DFT results

| compound | case | method | remark | result |
|---|---|---|---|---|
| aqueous cleavage of the Si-O bond of Si(OSiH3)2(SiH3)-OSiH3 (a cluster model of silicon's native oxide) by HF with H3O⁺ | associative route in 1 M pre-associated etchant with 3 extra explicit solvent waters | ωB97M-V/C-PCM//B3LYP-D4 | this method missed its lab check; the change with temperature is unreliable | decadic logarithm of the Eyring–Polanyi rate per bond in s⁻¹ at 80 °C with the pre-formed etchant complex at 1 mol dm⁻³ 0.4 |
| bare β-Si3N4(0001) | reaction GaMe3 → GaMe2* + Me* (dissociative adsorption), cell area 1.50 nm² | RPBE//r2SCAN+rVV10 | not checked against measurements | relative energy of the product (non-interacting reactants taken as zero) -2.40 eV |
| unsupported 6-cation-layer (100) slab cleaved from ferroelectric o-ZrO2 (Pca21) | polar axis along c, 1×2 supercell, clean surfaces, 2 Y substituting for Zr in the outermost cation layer, 1 O vacancy, both per 51 Å² supercell | r2SCAN+rVV10 | this method missed its lab check; the doped film is only metastable; the doped film is only metastable with the dopants in the middle | segregation energy relative to the middle of the film (negative = favorable) -0.419 eV per Y |
| (100) germanium with a 2×1 dimer reconstruction and every dimer atom singly H-terminated | etch step (*Ge)GeF3 + HCl(g) → *GeH + GeClF3(g) (HCl breaking the last Ge-Ge back bond; once the site has reacted with 2 HF), cell area 1.28 nm² | r2SCAN+rVV10 | not checked against measurements; may include the relief of strain in an etched pit; other bonds change too | E(separated products) − E(separated reactants) 1.46 eV; adsorbed product complex energy with respect to the isolated reactants 1.03 eV |